Simulation summary

Q: What does r2SCAN give for the 151Eu Mössbauer spectrum of Eu₃Rh₈B₆ [Fmmm]?
A: The mean isomer shift against EuF3 is -6.0 mm/s.

Task: estimate the r2SCAN result for the 151Eu Mössbauer spectrum of Eu₂Mo₄O₁₅ [P1̄].
Answer: mean isomer shift against EuF3 1.3 mm/s

Task: estimate the r2SCAN result for the 151Eu Mössbauer spectrum of Eu₂Si [Pnma].
Answer: mean isomer shift against EuF3 -6.9 mm/s

Q: What does r2SCAN give for the 151Eu Mössbauer spectrum of Eu2In [Pnma]?
A: The mean isomer shift against EuF3 is -7.2 mm/s.